Calculated properties

[harmonic transition-state theory on rev-vdW-DF2] elementary step CN* -> C* + N* on the Cu(111) surface (remark: this method missed its lab check on barriers; the surface itself rearranges): log10 k_fwd (s⁻¹) at 200 °C = -28.4, log10 k_fwd (s⁻¹) at 300 °C = -21.5, log10 k_fwd (s⁻¹) at 400 °C = -16.6
[harmonic transition-state theory on r2SCAN+rVV10//rev-vdW-DF2] the reaction Ru(cod)* + O* → Ru(cyclo[CCH2CH2CHCHCH2CH2CH])* + OH* on Ru(0001), cod: 1,5-cyclooctadiene (remark: the same calculation in rev-vdW-DF2 missed its lab check on barriers): lg(kf/s⁻¹) at 200 °C, site-normalised, unit coverages = 0.4, lg(kf/s⁻¹) at 300 °C, site-normalised, unit coverages = 2.6, lg(kf/s⁻¹) at 400 °C, site-normalised, unit coverages = 4.1, log10 of the backward rate constant in site⁻¹ s⁻¹ at 300 °C and unit coverages = 4.5
[harmonic transition-state theory on r2SCAN+rVV10//rev-vdW-DF2] reaction Mo(N(CH3)2)4* → Mo(N(CH3)2)3* + N(CH3)2* on Si-terminated tetragonal MoSi2(112) (remark: the same calculation in rev-vdW-DF2 missed its lab check on barriers; the path may rise further; the barrier may be too low, as DFT didn't follow the whole path; only an estimate, as no saddle converged): log10 k_fwd (s⁻¹) at 200 °C = 8.2, log10 k_fwd (s⁻¹) at 300 °C = 9.0, log10 k_fwd (s⁻¹) at 400 °C = 9.5, log10 of the backward rate constant in site⁻¹ s⁻¹ at 300 °C and unit coverages = -24.9, log10 of the reaction probability per incident gas molecule at 300 °C = 0.0
[harmonic transition-state theory on r2SCAN+rVV10//rev-vdW-DF2] elementary step SiH2Br* + * → SiHBr* + H* on Mo(321) (remark: the same calculation in rev-vdW-DF2 missed its lab check on barriers; the saddle has no imaginary mode on a rigid slab): log10 k_fwd (s⁻¹) at 200 °C = 12.4, log10 k_fwd (s⁻¹) at 300 °C = 12.4, log10 k_fwd (s⁻¹) at 400 °C = 12.4, log10 of the backward rate constant in site⁻¹ s⁻¹ at 300 °C and unit coverages = 4.7